Computed values

## NiPtCu6 (P4/mmm, No. 123)
r²SCAN results
enthalpy of formation: -0.06 eV atom⁻¹

## La3Pd4In2 (C2/m, No. 12)
r²SCAN results
dNN(Pd–In): 2.75 Å
shortest Pd–Pd distance: 2.80 Å
dNN(La–Pd): 2.93 Å

## Pb3BrCl5 (C2/m, No. 12)
r2SCAN+rVV10 results
V/N: 33.5 A^3/atom

## Au4InBiSb2 (I4/mmm, No. 139)
r²SCAN results
V/N: 23.6 A^3/atom

## RaCrF4 (I4/mcm, No. 140)
r2SCAN+U results
maximum local spin magnetic moment μ_spin within a sphere: 3.03 μB
average spin splitting in the highest 1 eV of occupied states: 0.009 eV
splitting between spin-up and spin-down bands averaged over the bottom 1 eV of empty states: 0.089 eV
stabilization energy of the best altermagnetic state over the best competing magnetic state: 0.0 meV per magnetic atom

## UO2Cl2·H2O (P21/m)
r2SCAN+rVV10 results
me*[010]: 2.7 mₑ
[101]-direction electron mass: 20 mₑ

## Au6Zn2Al (C2/m, No. 12)
r²SCAN results
DOS at the Fermi level: 0.19 per eV per atom

## ZrMnFeSi2 (I-4m2, No. 119)
r²SCAN results
elastic tensor component C11: 189 GPa
elastic tensor component C12: 127 GPa
elastic tensor component C13: 82.1 GPa
elastic tensor component C33: 264 GPa
elastic tensor component C44: 101 GPa
elastic tensor component C66: 129 GPa

## ScGeTaO6 (P42nm)
r2SCAN shifted to the HSE06 gap results
E_onset (direct absorption, α = 1/μm): 4.87 eV
calculated absorption threshold measured from the band-gap energy: 0.81 eV
E_onset (direct absorption, α = 10/μm): 5.61 eV
coefficient of direct absorption for 589 nm light: 0.00 per μm
maximum theoretical PV efficiency for a 0.5-micrometer-thick absorber (direct absorption only): 0.0 %

## Li4PuO5 (I4/m, No. 87)
r2SCAN+U results
maximum local spin magnetic moment μ_spin within a sphere: 2.00 μB

## K2GaTiCl6 (P-1)
r2SCAN+U+rVV10 shifted to the HSE06 gap results
static refractive index n(0): 1.86
ion-clamped dielectric constant: 3.45
refractive index n (λ = 589 nm): 1.93
birefringence in the long-wavelength limit: 0.030
birefringence at a wavelength of 589 nm: 0.038
Abbe number: 13

## MgNi3B (Pm-3m, No. 221)
r²SCAN results
average Bader volume of Mg: 5.5 Å3
average Bader volume of Ni: 14.3 Å3
average Bader volume of B: 7.6 Å3